First-principles data

## amorphous In-Ga-Zn oxide (In:Ga:Zn = 4:1:1), O atom (neighbours Ga at 1.89 Å (which has 4 O), Ga at 1.89 Å (4 O), In at 2.27 Å (5 O), In at 2.28 Å (6 O); 2.49 Å from the defect) at an O vacancy (charge +2; the missing O was bonded to 3 In and 1 Ga; nearest metals Ga at 2.3 Å, In at 2.6 Å, In at 2.6 Å, In at 2.6 Å and Zn at 2.7 Å)
r²SCAN results
remark: such values missed their lab check; a learned potential made the glass
C_Q (e²qQ/h) of ¹⁷O: 2.06 MHz
EFG asymmetry parameter η: 0.79

## amorphous indium gallium zinc oxide with an atomic ratio of In:Ga:Zn = 2:3:1, O atom (of a hydroxyl; neighbours In at 2.11 Å (which has 5 O), In at 2.46 Å (6 O), In at 2.51 Å (5 O); H at 0.977 Å; 0.98 Å from the defect) at interstitial H (charge -1; as a hydroxyl; nearest metals In at 2.6 Å, Ga at 2.8 Å, In at 2.9 Å, Ga at 3.0 Å and In at 3.1 Å)
HSE06 on r²SCAN geometries results
remark: such values missed their lab check; a learned potential made the glass; metals trap two of the electrons, and in HSE06 such forms are almost never as stable as charge +1; includes a lasting rearrangement of the glass; the sign means little, as η is near 1
C_Q (e²qQ/h) of ¹⁷O: 5.32 MHz
EFG asymmetry parameter η: 0.96

## a-InGaO (In:Ga = 1:2), O atom (bonded to 1 In and 2 Ga at 1.84 to 2.14 Å), defect-free, melt-quenched sample 3
r²SCAN results
remark: such values missed their lab check; a learned potential made the glass
C_Q (e²qQ/h) of ¹⁷O: 5.65 MHz
EFG asymmetry parameter η: 0.27

## a-GaZnO (Ga:Zn = 5:1), O atom (bonded to 3 Ga; 3.21 Å from the defect) at interstitial H (charge -1; as a hydroxyl; nearest metals Ga at 2.4 Å, Ga at 2.5 Å, Zn at 2.8 Å, Ga at 2.9 Å and Ga at 3.0 Å)
LAK on r²SCAN geometries results
remark: such values missed their lab check; a learned potential made the glass; metals trap two of the electrons; includes a lasting rearrangement of the glass
C_Q (e²qQ/h) of ¹⁷O: 5.66 MHz